Calculated properties

Crystal; System; Method; Remark; Result
the reaction SiH3CH3* → SiH2CH3* + H* on Ni-terminated δ-Ni2Si(100) (axes b < a < c) precovered with 13.4 Si per nm²; 1.05 nm² cell; rev-vdW-DF2; "not checked against measurements; the surface itself rearranges"; energy of reaction with all species adsorbed separately -1.28 eV
otherwise hydrogen-terminated Si(001)-2×1 surface; reaction F* + H* → HF(g) (recombinative desorption) at facing atoms of two dimer rows (Si-F and Si-H), cell area 2.36 nm²; rev-vdW-DF2//r²SCAN+rVV10; not checked against measurements; "E(separated products) − E(initial state) 3.28 eV; reaction energy excluding product desorption 2.97 eV; E_des of the gas-phase product 0.31 eV"
clean (110) face of GaP; reaction Mg (adatom) + Ga (top layer) → Mg (top layer) + Ga (adatom) (an adatom's exchange into the top layer), 1.25 nm² supercell; HSE06-D3(BJ)//r²SCAN+rVV10; not checked against measurements; energy of the products relative to the reactants 0.05 eV
SiCl4* → SiCl3* + Cl* on Si-terminated tetragonal WSi2(112) with 4.8 Cl/nm² preadsorbed; supercell area of 1.24 nm²; rev-vdW-DF2; "not checked against measurements; the surface itself rearranges; the layer rearranges into a higher form than its reference, and a lower one may exist"; energy of reaction with all species adsorbed separately -0.11 eV
reaction Ni(CH2CHCH2)(Cp)* → Ni(CH2CHCH)(Cp)* + H* on Ni/Si-terminated NiSi(010) (axes b < a < c); -; optB88-vdW//rev-vdW-DF2; "this method puts whole depositions too far uphill; an adsorbate's ring lies on the surface, and has nearly left its metal"; energy of reaction with all species adsorbed separately -0.57 eV
reaction CHCHC* → CHC* + CH* on Al/Cu-terminated θ-CuAl2(101); -; optB88-vdW//rev-vdW-DF2; not checked against measurements; energy of reaction with all species adsorbed separately 0.96 eV
surface reaction Al(N(CH3)2)Cl2(ads) → Al(N(CH3)2)Cl(ads) + Cl(ads) on RuAl(110) with Al/Ru termination; -; optB88-vdW//rev-vdW-DF2; this method puts whole depositions too far uphill; energy of reaction with all species adsorbed separately 0.13 eV
the reaction C2H5* → C2H4* + H* on Al-terminated NiAl(100); -; RPBE//rev-vdW-DF2; not checked against measurements; energy of reaction with all species adsorbed separately -0.24 eV
ScF3(100), fivefold site; ligand transfer F* + In(CH3)3 → CH3* + InF(CH3)2, which hands CH3 to a top Sc atom (originally bonded to 5 F), 1.62 nm² supercell; RPBE//r²SCAN+rVV10; "not checked against measurements; the product has a lower form"; energy change of reaction, separated reactants to products after desorption 1.92 eV
surface reaction C2H5* → CH3* + CH2* on tetragonal MoSi2(110) (Mo/Si termination); -; rev-vdW-DF2; not checked against measurements; energy of reaction with all species adsorbed separately -0.04 eV
hydroxylated α-Al2O3(0001), with 15.3 bridging OH per nm²; "reaction O-AlEt2* + O3 → O-AlEt(OOOEt)* (oxidant's insertion; following O-H* + AlEt3 → O-AlEt2* + C2H6; the grafted Al is bonded to one O and one OH of the surface), 1.37 nm² cell"; RPBE//r²SCAN+rVV10; not checked against measurements; reaction energy ΔE, separated reactants → product -2.96 eV
the reaction NH3* → NH2* + H* on Ru(0001) precovered with 1.9 (MeCp) per nm²; 1.59 nm² cell; optB88-vdW//rev-vdW-DF2; not checked against measurements; energy of reaction with all species adsorbed separately -0.31 eV
F/SiO2(0001) (α-quartz, F coverage 9.7 nm⁻²); "etch step (*O)SiF3 + CH3F(g) → *OCH3 + SiF4(g) (CH3F breaking the last Si-O back bond; once the site has reacted with 1 HF), cell area 1.44 nm²"; HSE06-D3(BJ)//r²SCAN+rVV10; "not checked against measurements; other bonds change too"; "ΣE(isolated products) − ΣE(isolated reactants) -0.13 eV; reaction energy ΔE_r (free reactants to adsorbed products, desorption excluded) -0.31 eV; desorption energy E_des of the volatile product 0.18 eV"
Al(C2H5)2* + NiCl2* → Al(C2H5)2Cl* + NiCl* step on the (10-11) surface of Ni2Al3 with Al termination; -; RPBE//rev-vdW-DF2; this method puts whole depositions too far uphill; energy of reaction with all species adsorbed separately -0.13 eV
reaction Rh(MeCp)(chd)* → Rh(MeCp)* + chd* on Rh(100); chd: 1,3-cyclohexadiene; r²SCAN+rVV10//rev-vdW-DF2; "this method puts whole depositions too far uphill; an adsorbed state has a lower form, perhaps behind a barrier; a ligand is bound by another atom than usual; an adsorbate's ring lies on the surface, and has nearly left its metal"; energy of reaction with all species adsorbed separately -3.21 eV
amorphous SiOCN with 11% H (modelled as Si40O40N18C10H14); reaction Si-C + H2S → Si-SH + H-C of one molecule with one Si-C bond, lowest found in a search over such bonds; PBE0-D3(BJ) on r²SCAN+rVV10 geometries; "the same calculation in r2SCAN+rVV10 missed its lab check on reaction energies; the glass is a bond-switching model; includes a lasting rearrangement of the glass"; Δ_rE relative to the infinitely separated molecule and glass, negative if exoergic -2.70 eV
reaction Hf(CH3)2Cp2* → Hf(CH2)(CH3)Cp2* + H* on Si-terminated HfSi(210) (axes b < c < a); -; rev-vdW-DF2; this method puts whole depositions too far uphill; energy of reaction with all species adsorbed separately -0.41 eV
elementary step SiH2F* + * → SiH2* + F* on Pt(111); -; r²SCAN+rVV10//rev-vdW-DF2; not checked against measurements; energy of reaction with all species adsorbed separately 1.30 eV
dissociation step *CCC → *C2 + *C on the (111) facet of Ni; -; RPBE//rev-vdW-DF2; not checked against measurements; energy of reaction with all species adsorbed separately 0.34 eV
Mo(110) with a terrace I coverage of 0.9 nm⁻²; etch step *MoI + *I → MoI2(g) (the Mo is an adatom, and takes I from the terrace), 1.12 nm² supercell; rev-vdW-DF2//r²SCAN+rVV10; not checked against measurements; ΔE to the adsorbed final state, prior to desorption 0.18 eV
the reaction Al(N(CH3)2)2(iPr-amd)* → Al(N(CH3)2)(iPr-amd)* + N(CH3)2* on Al/Cu-terminated η2-CuAl(001) (axes b < c < a); iPr-amd: N,N'-diisopropylacetamidinate; optB88-vdW//rev-vdW-DF2; this method puts whole depositions too far uphill; energy of reaction with all species adsorbed separately -0.10 eV
elementary step NH3(ads) + O(ads) → NH2(ads) + OH(ads) on D023-ZrAl3(110) (Al termination); -; rev-vdW-DF2; not checked against measurements; energy of reaction with all species adsorbed separately -0.40 eV
H-terminated Si0.5Ge0.5(100)-(2×1) with one H per dimer atom; "etch step (*Ge)(*Si)SiH2 → the surface without it + SiH2(g) (SiH2 leaving; once the site has reacted with 1 H2), at the Si that starts bonded to H at 1.49, H at 1.49, Si at 2.35 and Ge at 2.39 Å, whose 2.39 Å bond breaks, whose 2.35 Å bond breaks, 1.22 nm² cell"; HSE06-D3(BJ)//r²SCAN+rVV10 with a ωB97M-V cluster correction; "r2SCAN+rVV10 missed its lab check on desorption; one random arrangement of the alloy"; rxn energy (to sep. products) 4.80 eV
reaction Ti(CH3CH(CH3)O)* → Ti* + CH3CH(CH3)O* on Si/Ti-terminated C54-TiSi2(131) (axes a < b < c); -; RPBE//rev-vdW-DF2; this method puts whole depositions too far uphill; energy of reaction with all species adsorbed separately 0.51 eV
reaction Si2H6* → 2 SiH3* on Si-terminated CoSi2(111) precovered with 0.7 iPr-dad per nm²; 1.49 nm² cell, iPr-dad: 1,4-diisopropyl-1,4-diazabutadiene; RPBE//rev-vdW-DF2; not checked against measurements; energy of reaction with all species adsorbed separately -1.31 eV
otherwise clean GaP(110); "reaction AsHC(CH3)3* → AsH* + H* + CH2C(CH3)2(g) (β-hydride elimination; the group's β H atom goes to a surface P atom that is bonded to its site) at two bonded surface atoms (Ga-AsHC(CH3)3 and P-H), 1.25 nm² cell"; HSE06-D3(BJ)//r²SCAN+rVV10; not checked against measurements; "net reaction energy to the desorbed, separated products 2.46 eV; energy change of reaction up to the adsorbed products 1.82 eV; desorption energy of the gas-phase product 0.65 eV"
Ta(110) with a terrace F coverage of 3.3 nm⁻²; etch step *TaOF + *F → TaOF2(g) (the Ta is an adatom, and takes F from the terrace), 1.23 nm² supercell; r²SCAN+rVV10; not checked against measurements; reaction energy, final state the adsorbed product in its most stable form found 0.35 eV
GeSe2 in the amorphous state; reaction Ge-Se + NH3 → Ge-NH2 + H-Se of one molecule with one Ge-Se bond, minimum over the sampled bonds of this type; rev-vdW-DF2 on r²SCAN+rVV10 geometries; "the same calculation in r2SCAN+rVV10 missed its lab check on reaction energies; a learned potential made the glass"; Δ_rE relative to the infinitely separated molecule and glass, negative if exoergic 0.11 eV
elementary step CH2C(C)OH* + * → CHC(C)OH* + H* on Ir(100); -; rev-vdW-DF2; not checked against measurements; energy of reaction with all species adsorbed separately -0.28 eV
hydroxylated m-ZrO2(001) with 7.5 bridging OH per nm²; "reaction O-H* + O-Ta(NMe2)4* → (O)2Ta(NMe2)3* + HNMe2 (later ligand exchange; following O-H* + Ta(NMe2)5 → O-Ta(NMe2)4* + HNMe2; the grafted Ta is bonded to two O of the surface), cell area 1.07 nm²"; RPBE//r²SCAN+rVV10; "not checked against measurements; other bonds change too"; "E(separated products) − E(initial state) -2.03 eV; E_des of the gas-phase product -0.84 eV"
α-AlF3(01-12) at its fivefold site; ligand transfer F* + Si(CH3)3(NMe2) → NMe2* + SiF(CH3)3, which hands NMe2 to a top Al atom (originally bonded to 5 F), 1.92 nm² cell; rev-vdW-DF2//r²SCAN+rVV10; "not checked against measurements; the product has a lower form"; "energy change of reaction, separated reactants to products after desorption 1.04 eV; desorption energy of the volatile product 1.39 eV"
SrTiO3 in the amorphous state; reaction Sr-O + HF → Sr-F + H-O of one molecule with one Sr-O bond, one 2.55 Å bond, chosen for its low-lying saddle point, between the attacked Sr (bonded to 6 O) and the leaving O (bonded to 1 Ti and 3 Sr, at 93°, 100° and 143° to the bond); r²SCAN+rVV10; "this method missed its lab check on reaction energies; a learned potential made the glass; other bonds change too; the search is unsure in glasses with a metal; the molecule falls apart with no barrier; the attacked bond doesn't fully break"; Δ_rE relative to the infinitely separated molecule and glass, negative if exoergic -1.73 eV